{"compound": "non-crystalline La2Si2O7", "system": "one He atom, at one cell's lowest site, centred 2.62 Å from the nearest atom of the undisturbed glass, closest contact He to O 2.63 Å", "method": "rev-vdW-DF2 on r2SCAN+rVV10 geometries", "remark": "not checked against measurements; a learned potential made the glass", "ΔE_sol (free gas → dissolved state, negative if exothermic) [eV]": 0.05}